formula & space group & method & formation energy per atom [eV per atom] \\
\hline
KNaCdO2 (potassium sodium cadmium oxide) & C2/m, no. 12 & DFT-r2SCAN & -1.30 \\
N2SeS2O2 & C2/c, no. 15 & r2SCAN+rVV10 & -0.11 \\
barium magnesium tantalate (Ba3MgTa2O9) & P-3m1, no. 164 & DFT-HSE06 & -3.12 \\
Y16FeW7O48 & P1 & r2SCAN0 & -3.20 \\
imiterite (Ag2HgS2) & P21/c & DFT-r2SCAN & -0.16 \\
Ti-Pd-Pt compound Ti2Pd2Pt & Cmcm, no. 63 & r2SCAN+rVV10 & -0.79 \\
Ba3Ti2O7 (barium titanium oxide) & I4/mmm, no. 139 & r2SCAN+rVV10 & -3.41 \\
CsAuI2Br & I4/mmm, no. 139 & r2SCAN+rVV10 & -0.89 \\
Li2IrSi3 (lithium iridium silicide) & P6_3/mmc, no. 194 & DFT-r2SCAN & -0.51 \\
Sc3RhO & Cmcm & DFT-r2SCAN & -1.71 \\
ThAl4C4 & P-3m1 & DFT-r2SCAN & -0.21 \\
gallium borate (GaBO3) & P3_121, no. 152 & DFT-HSE06 & -2.21 \\
Sr8Ca15ZnSb16 & Cm & HSEsol & -1.14 \\
Li-Ni-In compound Li3Ni2In3 & R3m, no. 160 & DFT-r2SCAN & -0.26 \\
CaAs2P & C2/m, no. 12 & r2SCAN+rVV10 & -0.71 \\
Hf-Ir-Zn compound HfIrZn & Cmcm, no. 63 & DFT-r2SCAN & -0.84 \\